The band of the symmetric Hf-O stretch of O bonded to Hf and Si (mixed with the Si-O stretch of O bonded to Hf and Si; one mode per cell) at the reacting site after the step O-H* + O-HfCl3* → (O)2HfCl2* + HCl (earlier: HfCl4 binds at O-H and loses Cl as HCl) on Si(100)-(2×1):H,OH (one of each per dimer, OH at the same end of every dimer in a row) (simulation cell of 1.2 nm²) was studied in PBEsol (remark: the product may have lower forms), where its mean internuclear distance r of the bonds taking part in the stretch equals 1.921 Å.
The band of the antisymmetric Si-O stretch of O bonded to two Si (one mode per cell) at the reacting site after the step O-H* + SiMe3(OEt) → O-SiMe2(OEt)* + CH4 on α-cristobalite SiO2(101) with 4.9 single silanols per nm² (1.6 nm² cell) was studied in rev-vdW-DF2 (remark: the product may have lower forms), where its mean internuclear distance r of the bonds taking part in the stretch equals 1.620 Å.